Computed values

Within r²SCAN, monoclinic SbOCl (P21/c, monoclinic) is found to have a magnetic moment of 0.00 μB per atom.

Within PBE, tetragonal PtHg2(110) (P4/mmm, tetragonal) is found to have a work function of 4.23 eV.

Within r²SCAN, triclinic Ac4Ir16B16H (P1, triclinic) (ISPIN = 1) is found to have a formation energy of -0.55 eV per atom.

Within r²SCAN, orthorhombic PaSi(021) (Cmcm, orthorhombic) is found to have a work function of 3.97 eV.

Within r²SCAN+rVV10, tetragonal LaZnSb2 (P4/nmm, tetragonal) is found to have a volume of 26.1 Å³ per atom.

Within DD-r²SCANH with spin-orbit coupling, cubic Cs2BeSiO4 (F-43m, cubic) is found to have an excess of the least direct gap over the band gap by DD-r2SCANH of 0.31 eV.

Interstitial hydrogen (H_i) in orthorhombic Zn2BeS3 (Imm2, orthorhombic) was studied in r²SCAN+rVV10, against HSE06's band edges, where its interstitial hydrogen's donor level below the conduction-band bottom equals 2.03 eV, its defect's acceptor level, above the valence-band top equals 2.08 eV and its defect's deepest level, from the nearer band edge equals 2.03 eV.

Within r²SCAN, tetragonal AcRu2B2 (I4/mmm, tetragonal) is found to have a density of 8.83 g/cm³, a cohesive energy of 6.19 eV/atom and a states at Fermi level of 0.49 per eV per atom.

The (010) surface of UAl3Si (Cmmm) was studied in PBE, where its adsorption energy of Cl by PBE equals -1.68 eV, its adsorption energy of OH by PBE equals -1.39 eV and its adsorption energy of Cl less that of OH by PBE equals -0.28 eV.

cubic AgAl5S8 (F-43m, cubic) was studied in r²SCAN, where its volume equals 18.5 Å³ per atom.

Within HSE06, triclinic Al2H3F3 (P1, triclinic) is found to have a calculated least direct gap of 6.20 eV.

Within r²SCAN, tetragonal Pa2As3Se (P4/nmm, tetragonal) is found to have a magnetic moment of 0.00 μB per atom.